DFT results

bare GaSb(110) surface, neutral Al atom on Ga's site, lateral cell area of 1.58 nm²
functional: RPBE//r2SCAN+rVV10
remark: r2SCAN+rVV10 missed its lab check
energy change on moving the atom from the sixth layer to the top layer: 0.20 eV
E(layer 2) − E(layer 6): -0.03 eV
segregation energy from the 6th to the 3rd atomic layer, negative if favorable: 0.00 eV
E(layer 4) − E(layer 6): 0.00 eV

substitutional Co on the W site with an adjacent H adatom in freestanding single-layer 2H-WSe2
functional: HSE06
remark: a hybrid suits the metal reservoir poorly; a lower bound, as the guest's own compounds aren't counted; not checked against measurements
neutral formation energy E_form (W-rich, hcp Co reference for Co, gas-phase H2 reference for H): 3.38 eV
neutral formation energy E_form (Se-rich, hcp Co reference for Co, gas-phase H2 reference for H): 1.44 eV

a free-standing (101) film of 8 cation layers cut from polar orthorhombic (Pca21) HfO2, polar axis c, with 3 × (O added as a peroxide) on each face per 36 Å² cell
functional: r2SCAN+rVV10
remark: not checked against measurements; the bare film is only metastable
change in ionization potential relative to the bare film (from the bulk VBM, averaged over both surfaces): 1.51 eV

amorphous gallium zinc oxide with an atomic Ga:Zn ratio of 2:1, Zn atom (bonded to 4 O; 3.96 Å from the defect) at an O vacancy holding one H (charge -1; as H on metal; the missing O was bonded to 2 Ga and 1 Zn; nearest metals Ga at 1.8 Å, Ga at 1.9 Å, Ga at 3.1 Å, Ga at 3.1 Å and Zn at 3.3 Å)
functional: HSE06 on r2SCAN geometries
remark: such values missed their lab check; a learned potential made the glass; metals trap two of the electrons
⁶⁷Zn quadrupolar coupling constant C_Q: 11.7 MHz